Simulation summary

At the transition-state theory on rev-vdW-DF2//r²SCAN+rVV10 (no better than guessing on published processes) level, the initial uptake of methoxo(methyl)bis(methylcyclopentadienyl)hafnium with no inhibitor on bare Cu(111) versus 4H-SiC(0001), with one OH on each top Si atom (precursor at 10 Pa) (remark: this method missed its lab check on sticking probabilities; first steps on ideal surfaces, not a film's selectivity; the limits are for a further step that takes 1 s or no time; this approach missed its lab check on selectivity; uptake on Cu(111) may be too high; uptake on hydroxylated SiC may be too low) shows a lower bound on log₁₀(r_Cu(111)/r_SiC) for hydroxylated SiC at 150 °C of 3.8, a lower bound on log₁₀(r_Cu(111)/r_SiC) for hydroxylated SiC at 250 °C of 3.3, a lower bound on log₁₀(r_Cu(111)/r_SiC) for hydroxylated SiC at 350 °C of 3.0, an upper limit of log10(uptake rate on Cu(111) / uptake rate on hydroxylated SiC) at 150 °C of 12.1, an upper limit of log10(uptake rate on Cu(111) / uptake rate on hydroxylated SiC) at 250 °C of 10.0 and an upper limit of log10(uptake rate on Cu(111) / uptake rate on hydroxylated SiC) at 350 °C of 8.6.